Calculated properties

Experiment gives unstrained ZnS (phase not stated) a hole mass of 0.58 m_e. GGA-PBEsol gives 15R-zinc sulphide (-0.75% uniaxial strain along [0001]) a hole effective mass (harmonic mean over directions) of 0.396 m_0, an energy relative to the unstrained structure of 0.489 meV per atom and a uniaxial stress (tension positive) of -0.944 GPa.
GGA-PBEsol predicts that monoclinic hafnia (+3% shear strain between [010] and [001]) (remark: doubtful) has a hole effective mass (harmonic mean over directions) of 2.665 m_0.
GLLB-SC predicts that orthorhombic PbMg2Se2Te in Immm (+2.25% uniaxial strain along [001], other dimensions held) has a hole effective mass (harmonic mean over directions) of 0.163 m_0.
GGA-PBEsol gives a sheet of PtO2 (platinum dioxide) (on the lattice of SnO2) a hole effective mass (harmonic mean over directions) of 3.096 m_0.
rVV10 gives monoclinic C9H3Cl2NO2S in C2/c (at 3 GPa) (remark: doubtful) a hole effective mass (harmonic mean over directions) of 3.736 m_0.
r²SCAN+D4 predicts that C7H5NS5 in P-1 (-1% uniaxial strain along [100]) (remark: doubtful) has a hole effective mass (harmonic mean over directions) of 1.708 m_0.
r2SCAN meta-GGA predicts that trigonal NaAg2TlSe2 in P-3m1 (remark: doubtful: the gap is so narrow that the bands may be inverted) has a hole effective mass (harmonic mean over directions) of 0.613 m_0.
SCAN+rVV10 gives hexagonal ZrS2 (zirconium disulfide) in P63mc (+1% biaxial strain in the (0001) plane, other dimensions held) a hole effective mass (harmonic mean over directions) of 0.879 m_0, an energy relative to the unstrained structure of 2.278 meV per atom and an average in-plane stress (σxx + σyy)/2 (tensile > 0) of 1.658 GPa.
r²SCAN+D3(BJ) gives C26H26S2 in P-1 (at 1 GPa) (remark: doubtful: two programs disagree under rVV10) a hole effective mass (harmonic mean over directions) of 1.611 m_0.
DFT-LDA gives rhombohedral GeTeF6 in R-3 (at 10 GPa) a hole effective mass (harmonic mean over directions) of 0.534 m_0.
r²SCAN+D3(BJ) predicts that monoclinic Be2Cl3I in Cm (remark: doubtful) has a hole effective mass (harmonic mean over directions) of 3.879 m_0.
HSE06 hybrid DFT predicts that monoclinic Li2Ni2TeO6 in C2/m (remark: not the ground state) has a hole effective mass (harmonic mean over directions) of 3.112 m_0 and a largest local magnetic moment (spin contribution) of 1.717 Bohr magnetons.
GGA-PBEsol predicts that monoclinic Ca2Ti2SnO8 in C2/m (-1.5% uniaxial strain along [001]) (remark: doubtful) has a hole effective mass (harmonic mean over directions) of 2.443 m_0.
BLYP gives anti-La2O3-type magnesium nitride (-3% biaxial strain in the (11-20) plane) a hole effective mass (harmonic mean over directions) of 0.464 m_0, an energy relative to the unstrained structure of 13.02 meV per atom and an average in-plane stress (σxx + σyy)/2 (tensile > 0) of -6.018 GPa.
r2SCAN meta-GGA predicts that orthorhombic Ga6AlPSb6 in Imm2 has a hole effective mass (harmonic mean over directions) of 0.195 m_0.
TPSS predicts that rhombohedral SnGe4S3Te2 in R3m (+0.8% biaxial strain in the (0001) plane) has a hole effective mass (harmonic mean over directions) of 0.388 m_0.